Crystal, Space group, System, Method, Remark, Result
monoclinic KN2O2SF5, #11, "substitutional P on the S site, 1 in 4", DFT-LDA, -, calculated widest gap in the density of states around E_F 3.332 eV; calculated energy gap between occupied and unoccupied states 0.201 eV
beta-Mn-type Al2Mo3C, -, "substitutional Si on the Al site, 1 in 8", HSE, -, energy of substitution 0.0 eV
orthorhombic AlYN2, #33, "(100)-oriented surface, 11.9 Å film", HISS+SOC, -, calculated E_g 2.7 eV
tetragonal Cu4Ni2Y, #139, -, r²SCAN, -, length of lattice vector a 6.223 Å; length of lattice vector c 4.808 Å; mass per unit volume 8.215 g/cc; average nearest-neighbor distance 2.450 Å; shortest nearest-neighbor distance 2.404 Å
GaAl7P4As4, P1, "neutral P vacancy (site 4 of 4), 32-atom cell", HSE, "doubtful: a missing or small moment may come from starting with too little spin, or none", calculated widest gap in the density of states around E_F 0.627 eV; total spin moment per cell 0.000 μ_B; highest spin magnetic moment among all atomic sites 0.000 μ_B
monoclinic Al8Cu2Pt2CaSr3, #8, -, r²SCAN+SOC, -, mean density of states in a window of roughly ±0.4 eV centred on E_F 0.398 states/eV per atom
VRh, P2/m, -, GGA-PBEsol, -, formation energy per atom -0.4 eV/atom
trigonal Sn3Mg6Sr2, #157, "neutral Sn on the Sr site, 33-atom cell, from the pure elements", r²SCAN, -, energy of formation 2.8 eV
monoclinic Sn4Ni4Cu6AgIn, #12, -, OFR2, -, mean density of states in a window of roughly ±0.4 eV centred on E_F 0.358 states/eV per atom
monoclinic LaCaN4, #5, "neutral H at an interstitial site, 24-atom cell, from the pure elements", DFT-LDA, doubtful: it includes the strain energy of another functional's geometry, energy of formation 0.3 eV
monoclinic Ni4Hf3Ge2Si2, #12, "substitutional Ga on the Si site, 1 in 6", BEEF-vdW, doubtful: it includes the strain energy of another functional's geometry, energy of substitution 0.9 eV
monoclinic CoTeI, #11, "two-dimensional structure, 1 layer", HSE, -, electron affinity 3.9 eV
monoclinic Ni7Si3, #12, "(100)-oriented surface, 11.9 Å film", GGA-PBEsol, -, mean density of states in a window of roughly ±0.2 eV centred on E_F 0.471 states/eV per atom
monoclinic InScS3, #11, "two-dimensional structure, 2 layers", DFT-LDA, -, electron affinity 4.7 eV
tetragonal AlZnPt2Co2Hf2, #115, "substitutional Li on the Zn site, 1 in 4", GGA-PBEsol, -, mean density of states in a window of roughly ±0.4 eV centred on E_F 0.574 states/eV per atom; spin polarization P close to the Fermi level -6.26 %; total spin moment per cell 8.838 μ_B; highest spin magnetic moment among all atomic sites 1.019 μ_B
hexagonal PdCaO3, #182, "neutral vacant O site, 30-atom cell", DD-r²SCANH, -, calculated widest gap in the density of states around E_F 1.980 eV; calculated energy gap between occupied and unoccupied states 1.980 eV
monoclinic Zn3Hg3SeTe5, #6, -, r²SCAN, -, length of lattice vector a 6.271 Å; b 4.430 Å; length of lattice vector c 13.29 Å
RuAl2, Fddd, "(010) surface, 6.0 Å film", TASK, -, vacuum work function 4.6 eV
hexagonal SnIn2Ni6Sb, #187, "(11-20)-oriented surface, 6.2 Å film", DFT-LDA, doubtful: it includes the strain energy of another functional's geometry, E_surf 1.4 J/m^2
CuF3, -, "neutral vacant F site in a sheet, 32-atom cell", rMS-RPBEl, -, total spin moment per cell 15 μ_B; highest spin magnetic moment among all atomic sites 1.127 μ_B
orthorhombic AlWO4, #65, "substitutional Lu on the W site, 12.5% Lu", r²SCAN, -, mean density of states in a window of roughly ±0.4 eV centred on E_F 0.051 states/eV per atom
cubic Cr3Ge, #223, "substitutional Ga on the Ge site, 1 in 8", GGA-PBEsol, -, energy of substitution 0.3 eV
wurtzite InN, -, "substitutional F on the N site, 1 in 18", WC, doubtful: it includes the strain energy of another functional's geometry, energy of substitution -1.7 eV
cubic CoRuZrSc, #216, -, r²SCAN, -, mean density of states in a window of roughly ±0.4 eV centred on E_F 0.481 states/eV per atom